{"compound": "a-HfO2 with 6.7 F/nm²", "system": "reaction Hf* + 4 F* + 3 HBr(g) → Hf vacancy + HfFBr3(g) + 3 HF(g) at a top Hf atom (originally bonded to 5 F and 1 O), simulation cell with a 1.19 nm² cross-section parallel to the surface", "method": "RPBE//r²SCAN+rVV10", "remark": "r2SCAN+rVV10 missed its lab check on which materials etch; one patch of a glass that a learned potential made; the surface is metastable, as it has a lower form", "total reaction energy per atom removed [eV]": 2.20}